Within TPSS, wurtzite aluminum antimonide (#186) is found to have a calculated bandgap energy of 1.12 eV. Measurements on AlSb (F-43m) find a band gap of 1.6 eV (300 K). Pb3S2Se (#164) was studied in DFT-PBEsol, where its length of lattice vector a equals 4.220 Å, its c lattice constant equals 10.34 Å, its density equals 7.966 g cm⁻³ and its average nearest-neighbor distance ⟨d_NN⟩ equals 2.971 Å. Li2BiSbO6 (#146) (biaxial ε_∥ = +0.8%, (0001) plane) was studied in PET-OMAD-S (machine-learned potential), where its strain energy equals 1.201 meV per atom and its average in-plane stress (σ_xx + σ_yy)/2 (tensile > 0) equals 2.048 GPa. YScN2 (#123) (ε = +2% along [110], all other strain components zero) was studied in DFT-PBEsol (remark: without LO-TO splitting), where its ω_max(Γ) equals 521 cm-1.